When Na3AgSb4Se7S (space group Cm) is calculated with PBEsol, the excess enthalpy over a mechanical mixture of R3m Ag4Sb4Se7S and R3m Na4Sb4Se7S is 9.325 meV/atom.